Computed values

1. TaCoSr4O8 (Cmmm, No. 65): r²SCAN+U bulk modulus 141 GPa
2. IrRhFe (I4mm, No. 107): DFT (r2SCAN) sizes of spin moments (with spin-orbit coupling, Fe) 3.07 μB
3. ZnAg2Ca6 (Fmmm, No. 69): DFT (r2SCAN) plasma frequency 4.19 eV, rms Fermi velocity 5.05 ×10⁵ m/s, resistivity times mean free path 15.7 ×10⁻¹⁶ Ω m², lowest plasma frequency 4.02 eV, highest plasma frequency 4.28 eV, resistivity times mean free path along best axis 15.2 ×10⁻¹⁶ Ω m²
4. Co4La2Ge3As (P4mm, No. 99): DFT (r2SCAN) bulk modulus 109 GPa